r²SCAN gives orthorhombic Pb3ZnHg2Te6 [Cmmm, #65] an enthalpy of formation of -0.26 eV atom⁻¹.